Simulation summary

LAK ΔSCF on r²SCAN geometries run on amorphous In-Ga-Zn oxide (In:Ga:Zn = 2:3:1), defect-free (remark: such values missed their lab check; a learned potential made the glass) finished: change in the mean binding-energy difference O 1s less Ga 2p (relative to crystalline β-Ga2O3, mean over 8 quenched samples) = -0.23 eV, change in the mean binding-energy difference O 1s less Ga 2p (relative to crystalline β-Ga2O3, lowest of 8 quenched samples) = -0.35 eV, change in the mean binding-energy difference O 1s less Ga 2p (relative to crystalline β-Ga2O3, highest of 8 quenched samples) = -0.15 eV, scatter (1σ) of the change in the mean binding-energy difference O 1s less Ga 2p (over 8 quenched samples) = 0.06 eV, change in the mean binding-energy difference O 1s less In 3d (relative to crystalline In2O3, mean over 8 quenched samples) = 0.19 eV, change in the mean binding-energy difference O 1s less In 3d (relative to crystalline In2O3, lowest of 8 quenched samples) = 0.04 eV